{"compound": "monoclinic LuAlGa2O6", "space_group": "Cm, monoclinic", "method": "PBE", "ΔE_mix vs. Cm LuGa3O6 and Cm LuAl3O6 [meV atom⁻¹]": 8.311}